Calculated properties

At the r2SCAN+rVV10 level, a neutral Si atom on Sb's site in adsorbate-free GaSb(110) (1.58 nm² cell) (remark: this method missed its lab check) shows a segregation energy from the sixth atomic layer to the top atomic layer (negative if favourable) of 0.48 eV, a segregation energy from the sixth atomic layer to the second atomic layer (negative if favourable) of 0.01 eV, a segregation energy from the sixth atomic layer to the third atomic layer (negative if favourable) of 0.06 eV and a segregation energy from the sixth atomic layer to the fourth atomic layer (negative if favourable) of -0.01 eV.
At the binary-encounter-Bethe (BEB) theory on Hartree-Fock orbitals with an ωB97M-V threshold level, gaseous SO2 (name: sulfur dioxide) (remark: this method missed its lab check) shows a peak total electron-impact ionization cross section of 4.96 Å².
According to r2SCAN+rVV10//rev-vdW-DF2, HCO adsorbed on Si/Ti-terminated Ti5Si3(0001) (remark: the same calculation in rev-vdW-DF2 missed its lab check; run without spin, with rev-vdW-DF2's change with spin added; the program warned about an electronic state) has a formation energy (against CH4(g), H2O(g) and H2(g)) of -0.57 eV.
According to r2SCAN with semicore states, an In atom (bonded to 6 O at 2.10 to 2.20 Å) in a-InGaZnO (In:Ga:Zn = 4:1:1) (defect-free, quenched sample 5) (remark: such values missed their lab check, which had only other elements; a learned potential made the glass) has a quadrupole coupling C_Q of ¹¹⁵In of 115 MHz.
According to HSE06 on r2SCAN geometries, an O atom (of a hydroxyl; neighbours Ga at 2.04 Å (which has 5 O), Zn at 2.19 Å (5 O), In at 2.21 Å (7 O); H at 0.974 Å; 0.97 Å from the defect) at interstitial H (charge +1; as a hydroxyl; nearest metals Zn at 2.3 Å, Ga at 2.4 Å, In at 2.6 Å, Ga at 3.0 Å and In at 3.0 Å) in a-InGaZnO (In:Ga:Zn = 3:2:1) (remark: such values missed their lab check; a learned potential made the glass) has a quadrupole coupling C_Q of ¹⁷O of -4.95 MHz and a field-gradient asymmetry η of 0.43.
At the r2SCAN ΔSCF on r2SCAN+rVV10 geometries level, a Cl atom (bonded to 2 Zn of the surface) of reacted SiMe3Cl (split into C3H9Si (on O) and Cl (on Zn)) on bare wurtzite ZnO(10-10) (coverage 0.75 per nm²) (remark: not checked against measurements; other products may be lower) shows a core-level Cl 2p3/2 binding-energy shift (relative to Cl bonded to Si in gaseous SiMe3Cl) of -1.60 eV, an initial-state part of the Cl 2p3/2 shift (relative to Cl bonded to Si in gaseous SiMe3Cl) of 0.13 eV and a final-state (screening) part of the Cl 2p3/2 shift (relative to Cl bonded to Si in gaseous SiMe3Cl) of -1.73 eV.
According to HSE06 (relaxed in HSE06) + transition-state theory with r2SCAN prefactors, interstitial H in amorphous In-Ge-O with an In/Ge atomic ratio of 5/1 (mean over sites) (remark: a learned potential made the glass; not checked against measurements; leaves out hops that are too fast for the theory, which lowers the mean) has a log10 of the lowest-barrier hop's rate per second (charge +1, the proton moves to another O, at 400 °C) of 8.8.
According to RPBE-D3//r2SCAN+rVV10, Si2Cl6 on clean monoclinic HfO2(001) (coverage 0.95 per nm², intact) (remark: not checked against measurements; the surface is metastable, as it has a lower form; at best metastable, as a reacted form is lower in r2SCAN+rVV10) has an adsorption energy (negative if bound) of -1.74 eV.
At the r2SCAN meta-GGA level, interstitial H in amorphous Sn-Zn-O with an Sn/Zn atomic ratio of 1/1 (charge -1, with H bonded to Zn at 1.68 Å, Sn at 1.81 Å, and 2.57 Å from the nearest O) (remark: a learned potential made the glass; this method's wavenumbers just missed their lab check) shows a highest harmonic wavenumber of H of 1780 cm-1 and a Bader charge of H of -0.44 e.
According to RPBE on r2SCAN geometries, vacancy-mediated migration of antimony in ruthenium monoaluminide (Pm-3m) (on Al's site, paired with a vacancy of Al) (remark: not checked against measurements; a structure wasn't relaxed in its final electronic state; activation energies built on it missed their lab check) has a migration barrier (in all three dimensions) of 3.04 eV and a top of the highest hop in which the guest moves (above the lowest guest-vacancy pair) of 3.04 eV.
At the HSE06 + one-dimensional multiphonon theory level, Cu on Ti's site in rutile TiO2 (P42/mnm) (net spin 2 μB at charge -1 and 1 μB at charge -2) (remark: depends on the cell's size; the host also self-traps holes; other routes probably dominate; such values missed their lab check badly, and real capture can be far faster) shows a direct multiphonon capture cross-section at 300 K (hole capture at charge -2) of 3.2e-17 cm², a direct multiphonon capture cross-section at 150 K (hole capture at charge -2) of 5.9e-17 cm², a direct multiphonon capture cross-section at 450 K (hole capture at charge -2) of 2.2e-17 cm², a direct multiphonon capture coefficient at 300 K (hole capture at charge -2) of 2.3e-10 cm³/s and an activation energy of the capture cross-section near 300 K (hole capture at charge -2) of -0.02 eV.
According to RPBE on rescaled r2SCAN geometries, a free-standing 1.82 nm thick (001) film of HfSi2 (Cmcm) (10 atomic layers) (remark: not checked against measurements) has an excess energy over the bulk crystal (0 K) of 0.144 eV/atom and an excess energy per nominal surface area (0 K) of 1.27 J/m².
According to LAK on r2SCAN geometries, an O atom (bonded to 3 In and 1 Zn at 1.93 to 2.22 Å) in amorphous In-Ga-Zn oxide (In:Ga:Zn = 3:1:1) (defect-free, quenched sample 5) (remark: such values missed their lab check; a learned potential made the glass) has a quadrupole coupling C_Q of ¹⁷O of -2.00 MHz.
According to PBEsol on rescaled r2SCAN geometries, mode I cleavage on (110) in cobalt monosilicide (P213) (B20 structure, cut between atomic planes 0.39 Å apart, with Si outermost on both sides) (remark: not checked against measurements; may be of another magnetic state) has a relaxed work of separation (both faces together, in the 1×1 cell) of 4.78 J/m², a rigid work of separation (both faces together, unrelaxed) of 4.98 J/m² and a peak traction (in rigid separation, estimated at r2SCAN's peak opening) of 38.6 GPa.
At the HSE06 on r2SCAN geometries level, an O atom (bonded to 3 Ga; to 2 Ga without the defect; 3.96 Å from the defect) at an O vacancy holding one H (charge +1; as H on metal; the missing O was bonded to 3 Ga; nearest metals Ga at 1.8 Å, Ga at 2.0 Å, Ga at 2.1 Å, Ga at 3.1 Å and Ga at 3.6 Å) in a-InGaO (In:Ga = 1:5) (remark: such values missed their lab check; a learned potential made the glass) shows a quadrupole coupling C_Q of ¹⁷O of 6.27 MHz.
According to DFT-LDA, P42/nmc Hf0.5Zr0.5O2 containing 3.12 cation% Sr, compensating O vacancies on 1.56% and further uncompensated O vacancies on 3.12% of the O sites (stress-free, one quasi-random Zr16Hf15SrO61 cell) (remark: not checked against measurements; the tetragonal cell is distorted, and is tetragonal only on average) has a shortest edge of the pseudocubic cell of 5.045 Å, a middle edge of the pseudocubic cell of 5.045 Å and a longest edge of the pseudocubic cell of 5.082 Å.
According to RPBE at r2SCAN's lattice, a hydrogen interstitial next to a hydrogen interstitial (H_{i}–H_{i}) in hafnium zirconate (Pc) (polar orthorhombic phase, Hf and Zr in alternate (001) planes, charge -2, C1 symmetry, local vibrational mode: the 2nd highest of 6) has a harmonic wavenumber (96-site cell, one k-point) of 1560 cm-1.
According to rev-vdW-DF2//r2SCAN+rVV10, CH4 on fluorinated r-GeO2(110) with terminal and bridging F densities of 5.6 and 5.6 nm⁻² (coverage 0.93 per nm², intact) (remark: not checked against measurements; depends on the slab's thickness) has an adsorption energy (negative if bound) of -0.13 eV.
According to r2SCAN meta-GGA, a Ga atom (neighbours O at 1.88, 1.92, 1.97 and 2.05 Å; H at 1.63 Å; nearest metal Zn at 2.97 Å; 1.63 Å from the defect) at an O vacancy with one H 4.1 Å away (charge -1; as H on metal; the missing O was bonded to 2 Ga and 1 Zn; the metals nearest to the vacant site are In at 2.0 Å, In at 2.1 Å, In at 2.4 Å, Ga at 2.8 Å and Ga at 3.5 Å) in InGaZnO4 with an amorphous structure (remark: not checked against measurements; a learned potential made the glass; it may ionize in a larger cell; metals trap two of the electrons, and in HSE06 such forms are almost never as stable as charge +1; without the cell's charged background, about 0.2 eV higher per unit of positive charge; with the core hole its sign may differ) has an initial-state Ga 1s binding-energy shift (relative to its element's mean in the defect-free film) of -0.28 eV and an initial-state Ga 1s binding-energy shift (relative to the same atom without the defect) of 0.09 eV.
At the ωB97M-V/C-PCM//B3LYP-D4 level, the reaction of H3PO4 in water that breaks the Si-O bond of SiH(CH3)2-OSiH3 (cluster model of a silylated oxide or low-k film) (3 further explicit waters, etchant at 1 mol/L, direct path with no adduct) (remark: this method missed its lab check) shows a Gibbs energy of the reactant complex relative to the separated reactants (25 °C) of 31.0 kJ/mol, a Gibbs energy of the transition state relative to the separated reactants (Si-O forms, Si-O breaks and 2 H transfers, 25 °C) of 94.7 kJ/mol and a Gibbs energy of the product complex relative to the separated reactants (25 °C) of 20.8 kJ/mol.
At the HSE06 on r2SCAN geometries level, a Zn atom (bonded to 4 O; to 5 O without the defect; 1.90 Å from the defect) at an O vacancy (charge 0; the missing O was bonded to 1 Ga and 2 Zn; nearest metals Zn at 1.4 Å, Ga at 1.7 Å, Zn at 1.9 Å, Ga at 3.1 Å and Ga at 3.4 Å) in a-GaZnO (Ga:Zn = 1:1) (remark: such values missed their lab check; a learned potential made the glass) shows a quadrupole coupling C_Q of ⁶⁷Zn of -11.0 MHz.
At the CCSD(T)//ωB97X-D3(BJ) level, the gas-phase reaction SiCl(CH3)3 + HBr → SiBr(CH3)3 + HCl (remark: the same calculation in ωB97M-V missed its lab check on activation energies; its basis overbinds saddles with such heavy atoms, so the barrier is probably too low) shows an activation enthalpy at 298 K (from separated reactants, singlet path) of 152.3 kJ/mol.
At the r2SCAN meta-GGA level, GaAlAs2:Zn (P-4m2, [Zn] = 3.4×10²⁰ cm⁻³, 3.12% of Ga sites) (ordered alloy, periodic array of neutral dopants, at the undoped r2SCAN lattice, no spin-orbit coupling) (remark: not checked against measurements) shows a dopant scattering potential for holes (rms matrix element times cell volume, between states 0.48 Å⁻¹ apart and 0.17 eV from the band edge) of 47 eV Å³.
At the LAK on r2SCAN geometries level, a Zn atom (neighbours O at 1.93, 1.96 and 2.00 Å; nearest metal Zn at 2.86 Å; 1.95 Å from the defect) at an O vacancy with one H 3.9 Å away (charge 0; as H on metal; the missing O was bonded to 1 In and 3 Zn; the metals nearest to the vacant site are In at 1.9 Å, Zn at 1.9 Å, In at 2.4 Å, In at 2.6 Å and Zn at 3.2 Å) in a-InZnO (In:Zn = 1:2) (remark: a learned potential made the glass; it may ionize in a larger cell; this form is never the stable one in HSE06) shows a net s spin on the atom (in its PAW sphere) of 0.049 electrons, a net p spin on the atom (in its PAW sphere) of 0.046 electrons and a net d spin on the atom (in its PAW sphere) of 0.000 electrons.